First-principles data

We ran r2SCAN molecular dynamics on one impact of a neutral 25 eV Ar atom on (2×1)-O phase on Mo(110), with half a monolayer of O in threefold hollow sites (incident along the normal, aimed at a point 0.1 Å from the highest atom, which is O, on a line that passes 0.10 Å from O 1.1 Å above the top and 1.65 Å from Mo at the top, slab at 0 K) (remark: not checked against measurements; one trajectory, not a mean) and found that its kinetic energy of the reflected Ar is 1.53 eV, its share of its energy that the reflected Ar keeps is 6.1 %, its exit angle of the reflected Ar (from the normal) is 6 degrees and its scattering angle of the reflected Ar (from its incident direction) is 174 degrees.